DFT results

Crystal; Space group; Method; Result
TiNbMoZn; P4mm; r2SCAN; "N_3d(EF) of Ti in states/(eV·Ti atom) 0.89; N_4d(EF) of Nb in states/(eV·Nb atom) 1.12; N_4d(EF) of Mo in states/(eV·Mo atom) 0.73; N_3d(EF) of Zn in states/(eV·Zn atom) 0.024"
Br8 Ca2 Na1 Pu1; P2/m; r2SCAN+rVV10; "Pu-projected spin moment magnitude from a calculation with spin-orbit coupling 4.63 μ_B; total ms (with SOC) 4.85 μB per formula unit"
Ca1 Pd2 Sn3; C2/m; r2SCAN; "ħω_p 3.35 eV; rms electron group velocity at EF 5.60 ×10⁵ m/s; λ × ρ0 25.8 ×10⁻¹⁶ Ω m²; lowest free-carrier plasma energy 2.88 eV; largest principal value of ωp 4.07 eV; resistivity–mean free path product along the best axis 18.2 ×10⁻¹⁶ Ω m²"
PdCuAg2; F-43m; r2SCAN; "real part ε1 of the complex permittivity for 633 nm light -6.6; Im(ε) at 633 nm 11"
Ag8 S2 Se1; C2/m; r2SCAN; "average Bader charge of Ag 0.25 e; average Bader charge of Se -0.56 e; average Bader charge of S -0.71 e"
alpha-cobalt orthosilicate; -; r2SCAN+U; "Vzz(Si) 1.61 ×10²¹ V/m²; Si-site field-gradient asymmetry parameter 0.95"
Au1 N1 Zr3; Cmcm; r2SCAN; "ħω_p 3.19 eV; rms electron group velocity at EF 3.28 ×10⁵ m/s; λ × ρ0 17.2 ×10⁻¹⁶ Ω m²; lowest free-carrier plasma energy 2.56 eV; largest principal value of ωp 3.82 eV; resistivity–mean free path product along the best axis 13.4 ×10⁻¹⁶ Ω m²"
Al2 Fe7; P-3m1; r2SCAN; Vzz(Al) -0.04 ×10²¹ V/m²